Computed values

At the rev-vdW-DF2 level, an ordered monolayer of the phosphonic acid C11H25O3P (R-PO(OH)2 → RPO3H* + H*, R = undecyl, H* on a surface anion) on clean rutile SnO2(110) (2.33 molecules/nm², 1 per cell) (remark: this kind of calculation missed its lab check; sensitive to the slab's thickness; such tilts were far too large; protons moved, so the layer isn't quite the equation's product) shows an off-normal tilt of the molecular chains of 65 deg.
At the rev-vdW-DF2 level, an ordered monolayer of the aminosilane C8H21NSi (O-H* + R-SiMe2(NMe2) → O-SiMe2R* + HNMe2, R = butyl) on hydroxylated (-111) surface of monoclinic ZrO2, with 4.5 bridging OH per square nanometre (2.25 molecules/nm², 1 per cell) (remark: this kind of calculation missed its lab check; such tilts were far too large; includes a rearrangement of the surface) shows an off-normal tilt of the molecular chains of 76 deg.
At the rev-vdW-DF2 level, an ordered monolayer of the carboxylic acid C11H5F17O2 (R-COOH → RCOO* + ½ H2, R = 1H,1H,2H,2H-perfluorodecyl) on bare CoSi2(111), ending in a Si-Co-Si trilayer (2.73 molecules/nm², 1 per cell) (remark: this kind of calculation missed its lab check; such tilts were far too large) shows an off-normal tilt of the molecular chains of 37 deg.
At the rev-vdW-DF2 level, an ordered monolayer of the aminosilane C14H16F17NSi (O-H* + R-SiMe2(NMe2) → O-SiMe2R* + HNMe2, R = 1H,1H,2H,2H-perfluorodecyl) on hydroxylated wurtzite ZnO(0001), with 5.6 bridging OH per nm² (2.77 molecules/nm², 1 per cell) (remark: this kind of calculation missed its lab check; the polar slab has an unscreened field; such tilts were far too large) shows an off-normal tilt of the molecular chains of 41 deg.
At the rev-vdW-DF2 level, an ordered monolayer of the carboxylic acid C5H10O2 (R-COOH → RCOO* + ½ H2, R = butyl) on bare Cu(110) surface (3.72 molecules/nm², 1 per cell) (remark: this kind of calculation missed its lab check; such tilts were far too large) shows an off-normal tilt of the molecular chains of 54 deg.
According to rev-vdW-DF2, an ordered monolayer of the thiol C4H10S (R-SH → RS* + H*, R = butyl, H* on a surface anion) on clean rutile GeO2(110) (2.8 molecules/nm², 1 per cell) (remark: this kind of calculation missed its lab check; sensitive to the slab's thickness; such tilts were far too large) has an off-normal tilt of the molecular chains of 58 deg.
According to rev-vdW-DF2, an ordered monolayer of the amine C10H6F17N (R-NH2 → RNH2*, R = 1H,1H,2H,2H-perfluorodecyl) on bare Ta(110) surface (3.26 molecules/nm², 1 per cell) (remark: this kind of calculation missed its lab check; such tilts were far too large) has an off-normal tilt of the molecular chains of 32 deg.
According to rev-vdW-DF2, an ordered monolayer of the silanetriol C6H7F9O3Si (O-H* + R-Si(OH)3 → O-Si(OH)2R* + H2O, R = 1H,1H,2H,2H-perfluorohexyl) on 4H-SiC(0001), with one OH on each top Si atom (2.44 molecules per nm², 1 per cell) (remark: this kind of calculation missed its lab check; on the hexagonally stacked one of this polytype's two terraces; such tilts were far too large; the silanes aren't cross-linked) has an off-normal tilt of the molecular chains of 56 deg.
At the rev-vdW-DF2 level, an ordered monolayer of the phosphonic acid C7H9O3P (R-PO(OH)2 → RPO3H* + ½ H2, R = benzyl) on bare Pt(111) surface (3.75 molecules/nm², 1 per cell) (remark: this kind of calculation missed its lab check; such tilts were far too large; includes a rearrangement of the surface) shows an off-normal tilt of the molecular chains of 64 deg.
According to rev-vdW-DF2, an ordered monolayer of the phosphonic acid C10H6F17O3P (R-PO(OH)2 → RPO3* + H2, R = 1H,1H,2H,2H-perfluorodecyl) on bare Al(111) surface (2.42 molecules/nm², 1 per cell) (remark: this kind of calculation missed its lab check; such tilts were far too large) has an off-normal tilt of the molecular chains of 52 deg.